r2SCAN+rVV10 run on gaseous zirconium tetrafluoride (ZrF4), F atom (bonded to Zr; one of 4 alike), single molecule in vacuum finished: r(F-Zr) = 1.90 Å
r2SCAN+rVV10 run on hydroxylated monoclinic ZrO2(-111), with 4.5 bridging OH per nm², F atom (bonded to Zr of the surface; accepting an H bond from O; one of 2 alike) of reacted ClF3 (split into ClF (on O) and 2 × F (on Zr)), coverage 0.75 per nm² (remark: other products may be lower) finished: d(F–Zr_surf) = 1.97 Å, length of the hydrogen bond accepted from oxygen, measured between H and the acceptor = 2.10 Å, vertical position with respect to the top non-H surface atom prior to adsorption = 0.3 Å